| Crystal | Case | Theory | Remark | ¹⁷O quadrupole coupling C_Q (eQV_zz/h) [MHz] |
|---|---|---|---|---|
| InGaZnO₄ in a low-density amorphous state at 5.53 g/cm³ | O atom (bonded to 1 In, 1 Ga and 1 Zn; to 2 In, 1 Ga and 1 Zn without the defect; 1.54 Å from the defect) at an O vacancy holding one H (charge +1; as H on metal; the missing O was bonded to 1 In and 2 Zn; nearest metals Zn at 1.5 Å, Zn at 1.6 Å, In at 2.5 Å, Ga at 2.9 Å and Zn at 3.4 Å) | LAK on r2SCAN geometries | such values missed their lab check; a learned potential made the glass | 5.13 |